First-principles data

Within PET-OMat-S+D3(BJ) (machine-learned potential), a free-standing 2D crystal of SnTeS4 (P2/m) (4-layer stack) is found to have a cleavage energy of 0.33 J/m².
A neutral scandium interstitial in Sc6As3PS2 (C2/m) (36-atom cell, chemical potentials of the pure elements) was studied in GGA-PBEsol, where its formation energy equals 4.28 eV.
Within r²SCAN, a neutral vacancy on the platinum sublattice in RhPtCu2 (P4/mmm) (32-atom cell, chemical potentials of the pure elements) is found to have a formation energy of 1.60 eV.
A sheet of Ni5SnSe2 (I4/mmm) (2 layers) was studied in r2SCAN+rVV10, where its calculated band gap equals 0.00 eV.
Within r2SCAN+rVV10, a neutral vacancy on the nickel sublattice (next to 6 Cu and 6 Ni) in Ni3AgCu4 (Pmm2) (supercell size: 32 atoms) is found to have a density of states within about 0.4 eV of the Fermi level of 0.787 states/eV per atom, a spin polarisation near the Fermi level of -45.11 %, a net spin moment of the cell of 4.083 μB and a largest spin moment on one atom of 0.586 μB.
Within GGA-PBEsol, Ga2Al4P3Sb3 (P-4m2) is found to have a bulk modulus of 67 GPa.
Within r²SCAN, Ti substituting for In in MgAg2InF7 (Imma) (1 in 4) (remark: doubtful: the moment doesn't fit the electron count, so bands are partly filled on this k-mesh) is found to have a net spin moment of the cell of 0.889 μB and a largest spin moment on one atom of 0.636 μB.
Pb substituting for Tl in RbTlI2 (R3m) (1 in 7) was studied in optB86b-vdW (remark: doubtful: it includes the strain energy of another functional's geometry), where its substitution energy equals 1.75 eV.
NbVIr6 (P-6m2) was studied in GGA-PBEsol, where its formation energy equals -0.55 eV per atom.
Within r2SCAN+SOC, the ZrAu(110) surface (P4/nmm) (12.4 Å thick film) is found to have a calculated band gap of 0.00 eV.
Within PET-OMat-S (machine-learned potential), a neutral vacancy on the calcium sublattice (site 2 of 2) in Ca4LaSe5 (I4/mmm) (30-atom cell, chemical potentials of the pure elements) is found to have a formation energy of 2.35 eV.
Within AM05, Pd3In (Pm-3m) is found to have a density of states within about 0.4 eV of the Fermi level of 0.797 states/eV per atom.
Within r²SCAN, the LaRu2Ge2(100) surface (I4/mmm) (8.5 Å thick film) is found to have a density of states within about 0.2 eV of the Fermi level of 0.819 states/eV per atom.
Within r2SCAN+D4, the monoclinic Ba2BiSbO6(010) surface (12.0 Å thick film) is found to have an ionization potential of 5.22 eV.
A neutral copper interstitial in antifluorite magnesium germanide (Ge-rich environment, 24 atoms per supercell) was studied in GGA-PBEsol, where its formation energy equals 0.76 eV.
VPt6Pd (P4/mmm) was studied in OFR2, where its density of states within about 0.4 eV of the Fermi level equals 1.062 states/eV per atom.
A neutral Nb-on-Ta antisite in TaNb7N4 (P3m1) (48-atom cell) was studied in GGA-PBEsol, where its density of states within about 0.4 eV of the Fermi level equals 0.405 states/eV per atom.
Within SevenNet-l3i5 (machine-learned potential), Fe5Pt3PdNi (P4mm) is found to have an elastic constant C44 of 40.33 GPa, a Poisson's ratio (Hill average) of 0.399, a longitudinal speed of sound in a polycrystal of 4.320 km/s, a transverse speed of sound in a polycrystal of 1.769 km/s and an elastic Debye temperature of 248.8 K.
Within r²SCAN, Ba3FeN3 (P63/m) is found to have a density of states within about 0.4 eV of the Fermi level of 0.160 states/eV per atom and a largest spin moment on one atom of 1.694 μB.
Within OFR2, the Sr5CaZn6(010) surface (Cmmm) (8.0 Å thick film) is found to have a work function of 2.75 eV.
Within PET-OMat-S (machine-learned potential), Pb3CdSnTe5 (Cm) is found to have a volume of 33.6 Å³ per atom.
Within HISS+SOC, the (100) surface of BeTl2SiTe4 (I-42m) (4.2 Å film) is found to have an ionization potential of 5.66 eV.
Within DFT-LDA, AtBr3 (Cmc21) is found to have a shear modulus (Hill average) of 9.68 GPa, a Young's modulus (Hill average) of 25.26 GPa and a Poisson's ratio (Hill average) of 0.305.
A neutral phosphorus antisite on the arsenic site (site 2 of 3) in Ga8P5As3 (P1) (32-atom cell, chemical potentials of the pure elements) was studied in AM05 (remark: doubtful: it includes the strain energy of another functional's geometry), where its formation energy equals -0.18 eV.